{"compound": "Sc2MgCo2", "space_group": "#127", "method": "r2SCAN", "max. atomic moment [μB]": 1.40, "magnetization [T]": 0.22, "spin polarization ratio at the Fermi energy (absolute value) [%]": 12, "FM stabilisation energy against the most favourable competing order [meV per magnetic atom]": 11}
{"compound": "Lu2ReRu3", "space_group": "P63/mmc", "system": "(11-22) surface", "method": "r2SCAN", "surface energy per unit area [J/m2]": 2.25}
{"compound": "Mg2CdP2", "space_group": "#122", "method": "r2SCAN", "E_form [eV/atom]": -0.52}
{"compound": "KNiPtGe2", "space_group": "#22", "method": "r2SCAN", "D_calc [g cm⁻³]": 6.75, "energy above the lowest-energy combination of other phases [meV/atom]": 77, "crystal binding energy relative to isolated atoms [eV/atom]": 4.11, "DOS at E_F [per eV per atom]": 0.34}
{"compound": "Pt5Ga3", "space_group": "#65", "system": "compare: mixture", "method": "PBEsol against the same mixture", "PBEsol decomposition energy ΔE_decomp (compound minus competing-phase mixture) [meV/atom]": 1}
{"compound": "ScAsO3", "space_group": "#182", "method": "r2SCAN+rVV10", "net magnetization [Bohr magnetons per atom]": 0.00}
{"compound": "K2PtO2", "space_group": "I4/mmm", "method": "r2SCAN+rVV10", "max. atomic moment [μB]": 0.71, "magnetization [T]": 0.00, "FM stabilisation energy against the most favourable competing order [meV per magnetic atom]": -9}
{"compound": "ZnBeScAlO5", "space_group": "#7", "method": "r2SCAN", "net magnetization [Bohr magnetons per atom]": 0.00}
{"compound": "HfZrSi", "space_group": "#127", "method": "r2SCAN", "E_form [eV/atom]": -0.81}
{"compound": "SiN2", "space_group": "Pa-3", "method": "a search for hops corrected in HSE06 (with a learned potential, which alone relaxed some or all structures)", "remark": "here with no correction for the supercell's size", "HSE06 diffusion barrier for interstitial copper along the most favourable path [eV]": 0.83}
{"compound": "CsAlO(TeO3)", "space_group": "#62", "method": "HSE06", "theoretical min. direct gap [eV]": 4.98, "theoretical band gap with SOC [eV]": 4.97}
{"compound": "Ba2SrO3", "space_group": "#71", "system": "put: acceptor, on: cation, density: 19, kelvin: 700, level: hse06-edges", "method": "py-sc-fermi, on r2SCAN's energies with HSE06's band edges", "log₁₀(p/cm⁻³) at 700 K": 17.1, "electron chemical potential at 700 K measured from the top of the valence band [eV]": 0.52}
{"compound": "ScNi4Ge", "space_group": "#65", "method": "r2SCAN", "D_calc [g cm⁻³]": 7.53, "energy above the lowest-energy combination of other phases [meV/atom]": 7, "crystal binding energy relative to isolated atoms [eV/atom]": 4.87, "DOS at E_F [per eV per atom]": 0.67}
{"compound": "Zr3Ir3SiB2", "space_group": "#189", "system": "(11-21) facet", "method": "r2SCAN", "surface energy per unit area [J/m2]": 2.17}
{"compound": "Sn2TeSe", "space_group": "Pmc21", "method": "the RPA on parting layers (on PBEsol's orbitals, with r2SCAN+rVV10's spacing and relaxation)", "exfoliation energy in the random phase approximation [meV/Å^2]": 29.2}
{"compound": "Al2Te2Se", "space_group": "C2221", "method": "r2SCAN+rVV10", "E_form [eV/atom]": -0.66}
{"compound": "K17Na12", "space_group": "#217", "method": "r2SCAN", "volume [A^3/atom]": 58.7}
{"compound": "Mg29Zn8Sc2O40", "space_group": "#25", "system": "neutral oxygen vacancy, O-rich", "method": "r2SCAN", "defect formation energy [eV]": 5.96}
{"compound": "IrSi23O47F", "space_group": "#38", "method": "r2SCAN0", "theoretical bandgap [eV]": 6.35}
{"compound": "BiSb3Te6", "space_group": "#160", "method": "r2SCAN+rVV10", "D_calc [g cm⁻³]": 6.66, "energy above the lowest-energy combination of other phases [meV/atom]": -3, "crystal binding energy relative to isolated atoms [eV/atom]": 2.76}
{"compound": "Ta2FeGe6", "space_group": "#71", "method": "r2SCAN", "shear modulus μ [GPa]": 105, "elastic modulus (E) [GPa]": 251}
{"compound": "CoPt3", "space_group": "#65", "method": "r2SCAN", "shear modulus μ [GPa]": 85, "elastic modulus (E) [GPa]": 230}
{"compound": "Nb10O23", "space_group": "C2/m", "method": "r2SCAN", "E_form [eV/atom]": -2.85}
{"compound": "Sc13N15", "space_group": "#129", "method": "r2SCAN", "elongation of the equilibrium morphology": 1, "area fraction of the dominant facet family in the Wulff shape [%]": 98}
{"compound": "Cs2Ga2O(BO3)2", "space_group": "P21/c", "method": "r2SCAN", "remark": "with most of the surface rearranged", "Wulff-averaged surface energy [J/m2]": 0.73, "area fraction of the dominant facet family in the Wulff shape [%]": 23, "flatness of the equilibrium crystal shape": 1.03, "elongation of the equilibrium morphology": 1.09, "Wulff crystal sphericity": 0.94, "formation energy of a 5 nm nanoparticle [eV/atom]": -2.236}
{"compound": "Sc11Ti13N22", "space_group": "#12", "method": "r2SCAN", "D_calc [g cm⁻³]": 4.79, "energy above the lowest-energy combination of other phases [meV/atom]": 11, "crystal binding energy relative to isolated atoms [eV/atom]": 6.58, "DOS at E_F [per eV per atom]": 0.24}
{"compound": "6H-BaTiO3", "method": "HSE06", "E_form [eV/atom]": -3.22, "measured": "BaTiO3 (P4mm): formation enthalpy = -3.4405 eV/atom (298 K)"}
{"compound": "NiBe3Zn2", "space_group": "#166", "method": "r2SCAN", "D_calc [g cm⁻³]": 5.93, "energy above the lowest-energy combination of other phases [meV/atom]": 29, "crystal binding energy relative to isolated atoms [eV/atom]": 3.36, "DOS at E_F [per eV per atom]": 0.23}
{"compound": "NiPdSb2", "space_group": "#164", "system": "(11-20) facet, no spin", "method": "r2SCAN+rVV10", "vacuum work function [eV]": 4.79}
{"compound": "Cs2Sn2O3", "space_group": "#199", "method": "r2SCAN", "E_form [eV/atom]": -1.57}
{"compound": "Bi2HgO2SeS", "space_group": "#25", "method": "r2SCAN", "D_calc [g cm⁻³]": 8.92, "energy above the lowest-energy combination of other phases [meV/atom]": 20, "crystal binding energy relative to isolated atoms [eV/atom]": 3.11}
{"compound": "Mg8Cd7PbSn16P32", "space_group": "#81", "system": "(101) facet", "method": "r2SCAN", "surface energy per unit area [J/m2]": 0.72}